| Crystal | System | Theory | Remark | Permeation barrier (highest point on the lowest-barrier path through the glass, relative to the free gas) [eV] | Diffusion energy barrier ΔE_diff (top of the easiest pathway through the glass, with the lowest-energy site as zero) [eV] |
|---|---|---|---|---|---|
| a-SiOC (9 at.% C, H-free, Si42C10O64 supercell) | one CO molecule, at one cell's bottleneck, in a ring of 12 Si, 1 C and 11 O atoms, centred 2.84 Å from the nearest atom of the undisturbed glass, closest contact C to O 2.85 Å | r2SCAN on r2SCAN+rVV10 geometries | not checked against measurements; the glass is a bond-switching model; for the intact gas, which may also react with the glass | 0.05 | 0.15 |